Computed values

## K2PdSe2(001) surface in Immm, orthorhombic, top layer K, then PdSe2
r2SCAN+rVV10 results
surface formation energy: 0.5 J/m²

## Fe7Co(011) surface in Immm, orthorhombic, top layer a half layer of Fe, then Fe, Fe, Fe and Co
DFT-r2SCAN results
surface formation energy: 2.7 J/m²

## Ba3CaIr2O9 in P-3m1, (10-10) surface, ending in half a plane of O over O
DFT-r2SCAN results
surface formation energy: 1.5 J/m²

## Bi2FeO6 in P42/mnm, (001) surface, ending in half a plane of FeO2 over BiO2
DFT-r2SCAN results
surface formation energy: 0.4 J/m²

## Ba2Cu3O4Cl2(103) surface in I4/mmm, tetragonal, top layer a half layer of Cu, then O2Cl
DFT-r2SCAN results
surface formation energy: 0.6 J/m²

## Sr3In2Ge(001) surface in Cmcm, orthorhombic, top layer In, then Sr
DFT-r2SCAN results
surface formation energy: 0.7 J/m²

## RbNaO(001) surface in P4/nmm, tetragonal, top layer Rb, then O
DFT-r2SCAN results
remark: The ionisation energy lies outside the usual range, so it may be wrong
surface formation energy: 0.2 J/m²

## D022 NbPd3(112) surface in I4/mmm, tetragonal, top layer NbPd3, then NbPd3
DFT-r2SCAN results
surface formation energy: 1.9 J/m²

## ordered Mg0.5Zn0.5O(11-20) surface in P3m1, trigonal, top layer MgZnO2, then MgZnO2
DFT-r2SCAN results
surface formation energy: 1.4 J/m²

## Pd3Ga7 in Im-3m, (111) surface, ending in Ga over Pd3Ga3
DFT-r2SCAN results
surface formation energy: 0.9 J/m²

## Gd6BiO12 in R-3, (14-50) surface, ending in 2 O over Gd6BiO8
DFT-r2SCAN results
surface formation energy: 1.2 J/m²

## Dy5Tl3(0001) surface in P6_3/mcm, hexagonal, top layer a half layer of Dy, then Dy3Tl3
DFT-r2SCAN results
surface formation energy: 1.0 J/m²

## Hf2NbSb(100) surface in P4/mmm, tetragonal, top layer a half layer of NbSb, then 2 Hf
DFT-r2SCAN results
surface formation energy: 1.9 J/m²

## MgHfZn4 in P6/mmm, (10-10) surface, ending in 2 Zn over MgHf
DFT-r2SCAN results
surface formation energy: 1.7 J/m²

## TaNb2B4(011) surface in Immm, orthorhombic, top layer a half layer of Ta, then Nb
DFT-r2SCAN results
surface formation energy: 3.9 J/m²

## CaTiGeO5(100) surface in C2/c, monoclinic, top layer O, then O and CaTiGeO
DFT-r2SCAN results
surface formation energy: 0.8 J/m²